Simulation summary

| crystal | symmetry | functional | enthalpy of mixing ΔH_mix from the R-3m end members MgCN₂ and ZnCN₂ [meV per atom] |
|---|---|---|---|
| MgZnC₂N₄ | P2/m, no. 10 | LDA | 1.440 |